Formula; Space group; System; Functional; Remark; Result
wurtzite Al0.67Sc0.33N with 8.33% B on the cation sublattice; -; (0001) film, +3% biaxial strain, one Al28Sc16B4N48 SQS; DFT-LDA; the same calculation in r2SCAN+rVV10 missed its lab check; "optical permittivity perpendicular to c 5.63; optical permittivity along c 6.10"
cubic yttrium sesquioxide; No. 206; H interstitial, energetically preferred configuration in each charge state; r2SCAN meta-GGA; not checked against measurements; "relaxation volume (charge -1, Fermi level at the valence band top) 3.5 Å³; relaxation volume (charge -1, Fermi level at the conduction band bottom) -0.8 Å³; slope of the formation energy with tensile biaxial strain in the (001) plane (charge -1, Fermi level at the valence band top) -33 meV/%; slope of the formation energy with tensile strain under uniaxial stress along [110] (charge -1, Fermi level at the valence band top, minimum over orientations) -20 meV/%; slope of the formation energy with tensile strain under uniaxial stress along [110] (charge -1, Fermi level at the valence band top, maximum over orientations) -6 meV/%"
h-BN-like AlN with 8.33% In substitution on the cation sublattice, layers constrained to be planar; -; in-plane lattice fixed to that of wurtzite (0001) at -1% biaxial strain, one Al44In4N48 special quasirandom structure; r²SCAN+rVV10; -; "effective coordination number of Al 3.3; mean bond length of Al 1.793 Å; effective coordination number of In 3.7; mean bond length of In 2.019 Å; effective coordination number of N 3.2; mean bond length of N 1.800 Å"
hydroxylated α-Al2O3(0001) (15.3 bridging OH/nm²); -; "band of the O-H stretch of hydrogen-bonded OH bonded to two Al (the higher in wavenumber of 2 such; one mode per cell) at the reacting site after the step O-H* + Hf(OMe)4 → O-Hf(OMe)3* + MeOH, simulation cell of 1.4 nm²"; r²SCAN+rVV10; "such values missed their lab check in r2SCAN+rVV10; the product may have lower forms"; "harmonic wavenumber 3454 cm-1; harmonic wavenumber with D in place of H 2518 cm-1"
β-Si3N4(0001) with 6.0 NH2 and 6.0 NH per nm²; -; "reaction N-SiH2Cl* + NH2 → N-SiHCl* + NH3 (hydrogen abstraction by a radical; following N-H* + SiH2Cl2 → N-SiH2Cl* + HCl; the grafted Si is bonded to one NH of the surface), 1.50 nm² cell"; transition-state theory on HSE06-D3(BJ)//r²SCAN+rVV10 with a ωB97M-V cluster correction; not checked against measurements; "log10 of the rate of crossing the barrier in s⁻¹ (from the gas at 1 Torr, per free site, 100 °C) 2.4; log10 of the rate of crossing the barrier in s⁻¹ (from the gas at 1 Torr, per free site, 200 °C) 2.6; log10 of the rate of crossing the barrier in s⁻¹ (from the gas at 1 Torr, per free site, 300 °C) 2.8; log10 of the rate of crossing the barrier in s⁻¹ (from the gas at 1 Torr, per free site, 400 °C) 2.9; log10 of the rate constant of crossing the barrier in s⁻¹ (from the adsorbed state, 100 °C) 9.1; log10 of the rate constant of crossing the barrier in s⁻¹ (from the adsorbed state, 200 °C) 9.7"
Ag_Ti substitutional defect in amorphous TiN; -; site-averaged; r2SCAN meta-GGA; "not checked against measurements; a learned potential made the glass"; substitution energy (against bulk Ag and bulk Ti) 4.22 eV
indium monoarsenide; No. 216; As vacancy at the (111) coherent twin boundary, rotation-type twin, total supercell charge +1; r2SCAN meta-GGA; "not checked against measurements; the reference site may not be converged"; segregation energy (on the site nearest the fault plane, negative if bound, from the side of the polar fault on which the guest's energy is lower) -0.031 eV
rutile GeO2; P42/mnm; Al on Ge's site, charge -1, no free-carrier scattering, 1e20 defects/cm³, 300 K, relaxation-time approximation; HSE06 (partly with r²SCAN force constants) + T-matrix and Boltzmann transport; "the same calculation in r2SCAN missed its lab check on dopants that give free carriers; the defect's scattering is probably a little low"; "phonon frequency (below which 50% of the heat is carried) 3.9 THz; phonon mean free path (below which 50% of the heat is carried) 73 nm"